bare (10-10) face of GaN, Si atom (in H7NSi3; bonded to 2 H and N, and to N of the surface; one of 2 alike) of reacted trisilylamine (split into H7NSi3 (on N) and 2 × H (on Ga)), coverage 1.01 × 10¹⁴ cm⁻²
functional: r2SCAN ΔSCF on r2SCAN+rVV10 geometries
remark: not checked against measurements; other products may be lower
core-level Si 2p3/2 binding-energy shift (relative to Si bonded to 3 H and N in gaseous SiH3(NSi2H6)): -0.60 eV
initial-state part of the Si 2p3/2 shift (relative to Si bonded to 3 H and N in gaseous SiH3(NSi2H6)): 1.20 eV
final-state (screening) part of the Si 2p3/2 shift (relative to Si bonded to 3 H and N in gaseous SiH3(NSi2H6)): -1.80 eV

amorphous Ga-Zn oxide (Ga:Zn = 1:1), Ga atom (bonded to 4 O; 2.09 Å from the defect) at an O vacancy with one H 2.8 Å away (charge -1; as H on metal; the missing O was bonded to 2 Ga and 1 Zn; the metals nearest to the vacant site are Ga at 1.5 Å, Zn at 1.9 Å, Ga at 2.1 Å, Zn at 3.3 Å and Ga at 3.4 Å)
functional: LAK on r2SCAN geometries
remark: such values missed their lab check; a learned potential made the glass; metals trap two of the electrons
quadrupole coupling C_Q of ⁷¹Ga: 18.7 MHz